Calculated properties

Rh4CuAl3 in No. 166, [1-100] axis strained uniaxially by -0.5%; DFT (PBEsol); near-Fermi-level density of states (DOS, window half-width ≈ 0.2 eV) 0.366 states/eV per atom; strain energy per atom 0.290 meV per atom; axial stress under uniaxial loading (tensile positive) -1.417 GPa
YTiPt6 in P4/mmm, +2.25% shear strain between [110] and [001]; HSE03; near-Fermi-level density of states (DOS, window half-width ≈ 0.2 eV) 0.363 states/eV per atom; strain energy per atom 2.835 meV per atom; shear stress τ 2.541 GPa